DFT results

PtBaSb (space group P-6m2), (11-20) surface, film 6.8 angstroms in thickness / GGA-PBEsol / density of states within about 0.2 eV of the Fermi level 0.952 states/eV per atom
Al8Pb3In (space group P-3m1) / DFT-LDA / energy of formation 0.2 eV per atom
AlRu2Mo (space group Fm-3m), (1 1 0) surface, film 6.4 angstroms in thickness / GGA-PBEsol / mean distance to the nearest neighbour 2.559 Å / distance between the film's outermost nuclei 4.702 Å / shortest distance between two atoms 2.530 Å
Ga2S2Te (space group I41md), neutral Li_i, supercell of 30 atoms / GGA-PBE / largest shift of a host atom 0.096 Å
ZnHgCdTe3 (space group Imm2), (0 1 0) surface, film 9.0 angstroms in thickness / r²SCAN / ionization potential 5.3 eV
SnPbSSe (space group R3m), Cu_Pb, substitution level 1/7 / GGA-PBEsol / lattice constant a 4.139 Å / lattice constant c 20.62 Å / mean distance from the doped site to its 6 nearest neighbours 2.735 Å / change in volume per atom -1.923 %
SnGeS2Se2 (space group C2/m) / DFT-LDA (remark: without LO-TO splitting) / top optical phonon 330 cm⁻¹
Ti2MnCo (space group P4/mmm), (110) surface, 8.4 Å film / r²SCAN (remark: doubtful) / computed band gap 0.0 eV